First-principles data

| compound | symmetry | system | functional | remark | result | observed |
|---|---|---|---|---|---|---|
| WMo | Cmme | -0.75% biaxial strain in the (001) plane | PBEsol | - | longest W–neighbour distance in the first coordination sphere 2.740 Å; lattice strain perpendicular to the (001) planes 0.684 % | - |
| GeBi2Te4 | - | two-dimensional structure | r2SCAN | - | conduction band minimum below the vacuum level 4.1 eV | - |
| tetragonal SnSi4Ge5 | I-4, no. 82 | - | LDA | - | elastic tensor component C13 50.57 GPa; elastic tensor component C33 136.3 GPa; elastic tensor component C44 68.83 GPa; Poisson's ratio from the Hill-averaged bulk and shear moduli 0.210; Vickers hardness (empirical model) 8.573 GPa; polycrystalline longitudinal elastic wave velocity v_l 5.834 km s⁻¹ | - |
| trigonal titanium(IV) oxide | P3221, no. 154 | +1.5% biaxial strain in the (0001) plane | GFN1-xTB (tight binding) | - | computed direct band gap 3.182 eV | unstrained TiO2 (anatase, I41/amd): smallest direct gap 3.5 eV |
| Al2CS | R3m | -2% biaxial strain in the (0001) plane | PBEsol | - | computed energy band gap 0.6 eV | - |
| orthorhombic SbB2N3 | Amm2, no. 38 | - | LDA | doubtful: it includes the strain energy of another functional's geometry | ΔE_f -0.4 eV/atom | - |
| orthorhombic W5Nb | Cmmm, no. 65 | - | r2SCAN+SOC | doubtful: it includes the strain energy of another functional's geometry | ΔE_f 0.0 eV/atom | - |
| Fe5W3 | Im-3m | - | PBE | - | density of states N(E) averaged over approximately E_F ± 0.2 eV 1.007 states/eV per atom; spin polarization around the Fermi energy 41.46 %; max. atomic spin moment m_s 2.532 Bohr magnetons | - |